HSE06 on r2SCAN geometries predicts that an O atom (bonded to 2 In, 1 Ga and 1 Zn; 3.20 Å from the defect) at an O vacancy (charge +2; the missing O was bonded to 1 Ga and 3 Zn; nearest metals Zn at 2.1 Å, Zn at 2.6 Å, Zn at 2.7 Å, Ga at 2.9 Å and In at 3.5 Å) in am-InGaZnO4 (remark: such values missed their lab check; a learned potential made the glass) has a ¹⁷O quadrupole coupling constant (C_Q) of 2.53 MHz.